Computed values

- SrVO3 in P21/m, No. 11, Sb dopant on a vanadium site, substituted fraction x = 1/6: PBEsol ΔE_sub 3.45 eV
- In3Al4N7 in Imm2: r²SCAN lattice parameter along the a axis 3.257 Å, lattice constant b 23.46 Å, cell length c 4.546 Å
- Nb5W4Al in P4/mmm, No. 123, (101) surface plane, slab thickness = 6.4 Å: r²SCAN work function φ 3.85 eV
- chalcopyrite-type ZnGeP2, Ir dopant on a Zn site, substituted fraction x = 1/8: PBEsol (remark: doubtful) total magnetization of the cell 0.116 μB, maximum site-projected spin moment 0.019 μB